Calculated properties

Task: estimate the HSE06 on r2SCAN geometries result for a Ga atom (bonded to 4 O; 3.59 Å from the defect) at an O vacancy holding two H (charge 0; as two H on metals; the missing O was bonded to 3 Ga; nearest metals Ga at 1.7 Å, Ga at 1.9 Å, Ga at 2.1 Å, Zn at 2.9 Å and Ga at 3.0 Å) in amorphous ternary oxide containing gallium and zinc in a mole ratio of 5 to 1 (remark: such values missed their lab check; a learned potential made the glass).
Answer: ⁷¹Ga NMR quadrupolar coupling parameter C_Q 24.0 MHz